When a neutral Ga-on-Ti antisite in Ti3Ga (space group Pm-3n) (32-atom cell) is calculated with GGA-PBEsol, the average DOS within approximately ±0.4 eV of the Fermi level is 1.226 states/eV per atom.

When a neutral vacancy on the Zr sublattice (site 4 of 4) in Ga4Zr8CN3 (space group P-3m1, No. 164) (48-site supercell) is calculated with GGA-PBEsol, the average DOS within approximately ±0.4 eV of the Fermi level is 0.372 states/eV per atom.

When neutral antisite In on the Pt sublattice (next to 6 In and 2 Pt) in In4Pt3 (space group R-3m, No. 166) (28-site supercell) is calculated with MGGAC, the average DOS within approximately ±0.4 eV of the Fermi level is 0.395 states/eV per atom.

When eta2-AlCu (space group C2/m) is calculated with rev-vdW-DF2, the average DOS within approximately ±0.4 eV of the Fermi level is 0.205 states/eV per atom.

We ran r2SCAN+SOC on neutral antisite Zn on the Zr sublattice in Zn4MoZr (space group F-43m, No. 216) (24-site supercell) and found that its average DOS within approximately ±0.4 eV of the Fermi level is 0.648 states/eV per atom.

When a neutral vacancy on the C sublattice in TaZr3C2N2 (space group R-3m, No. 166) (32-site supercell) is calculated with MGGAC, the average DOS within approximately ±0.4 eV of the Fermi level is 0.290 states/eV per atom.

When Sc6Se5S (space group C2/m, No. 12) is calculated with HSE, the average DOS within approximately ±0.4 eV of the Fermi level is 0.185 states/eV per atom.

We ran MGGAC on AlCoNb (space group Amm2, No. 38) and found that its average DOS within approximately ±0.4 eV of the Fermi level is 0.860 states/eV per atom.

When InGeGaTe3 (space group P3m1, No. 156) is calculated with DFT-LDA, the average DOS within approximately ±0.4 eV of the Fermi level is 0.381 states/eV per atom.

We ran optB88-vdW on MnTiSrBaSe6 (space group P3m1, No. 156) and found that its average DOS within approximately ±0.4 eV of the Fermi level is 0.396 states/eV per atom, its spin polarization near the Fermi level is 2.28 % and its largest atomic spin magnetic moment is 2.773 μ_B.

We ran r²SCAN on Cu substituting for Ru (site 1 of 4) in Ru7Ir3 (space group P-6m2) (4.76% Cu) and found that its average DOS within approximately ±0.4 eV of the Fermi level is 0.872 states/eV per atom.

When a neutral vacancy on the Sn sublattice (4-fold site) in Sn3Zn4AuSr2 (space group P-4m2, No. 115) (30-site supercell) is calculated with r2SCAN+SOC, the average DOS within approximately ±0.4 eV of the Fermi level is 0.357 states/eV per atom.

When Pt3SnS5Te3 (space group P1, No. 1) is calculated with rVV10, the average DOS within approximately ±0.4 eV of the Fermi level is 0.258 states/eV per atom.

When a neutral vacancy on the Se sublattice in SnPd5Se (space group P4/mmm, No. 123) (28-site supercell) is calculated with WC, the average DOS within approximately ±0.4 eV of the Fermi level is 0.461 states/eV per atom.

We ran r²SCAN on Ge at the Sn position in Sn3Ti5 (space group P6_3/mcm, No. 193) (1 out of 12) and found that its average DOS within approximately ±0.4 eV of the Fermi level is 0.815 states/eV per atom.

When a neutral vacancy on the Ba sublattice in ZnMg11Ba (space group C2/m, No. 12) (52-site supercell) is calculated with HSE, the average DOS within approximately ±0.4 eV of the Fermi level is 0.401 states/eV per atom.